Computed values

Task: estimate the DFT-r2SCAN result for GaSb₂O₄Br in P4/mmm (with the lattice vectors of InSb₂O₄Br).
Answer: threshold energy for strong absorption (10 per micrometer) 3.009 eV, R(589 nm) 21.29 %, RI at 589 nm 2.712, extinction coefficient at 589 nm 0.050, RI at 193 nm 1.455 and extinction coefficient at 193 nm 1.981

Task: estimate the DFT-HSE06 result for BiNbO4 in C2 (on the lattice of BiVO4).
Answer: threshold energy for strong absorption (10 per micrometer) 5.642 eV, R(589 nm) 11.61 %, RI at 589 nm 2.034, extinction coefficient at 589 nm 0.000, RI at 193 nm 2.703 and extinction coefficient at 193 nm 0.986